First-principles data

r²SCAN+rVV10 gives a freestanding ZrO2 membrane with (101) faces and 8 cation layers, derived from the polar oIII polymorph (Pca2_1) (polar axis c, with 3 HF taken up on each face per 37 Å² cell) (remark: not checked against measurements; it may have no barrier to the lower form; sensitive to the arrangement of H; only metastable; the k-mesh can miss a band edge) an ionisation energy (polarization's positive face) of 5.33 eV, an ionisation energy (polarization's negative face) of 7.54 eV, an electron affinity (polarization's positive face) of 1.90 eV, an electron affinity (polarization's negative face) of 4.11 eV and a calculated band gap (counting any surface states) of 3.4 eV. r²SCAN+rVV10 gives a freestanding HfO2 membrane with (110) faces and 8 cation layers, derived from the polar oIII polymorph (Pca2_1) (polar axis c, with 1 × (O replaced by 2 Cl) on each face per 36 Å² cell) (remark: the same calculation in HSE06 missed its lab check; the k-mesh can miss a band edge) an ionisation energy (from the bulk band edge, mean of both faces) of 8.89 eV. r²SCAN+rVV10 gives an unsupported (112) nanosheet comprising 8 cationic layers of t-Hf0.5Zr0.5O2 (P42/nmc) (indexed on a 3.6 × 3.6 × 5.2 Å cell, Hf and Zr in alternate planes, with 3 HF taken up on each face per 37 Å² cell) (remark: the same calculation in HSE06 missed its lab check; it may have no barrier to the lower form; sensitive to the arrangement of H; only metastable; the k-mesh can miss a band edge) an ionisation energy (from the bulk band edge, mean of both faces) of 7.86 eV.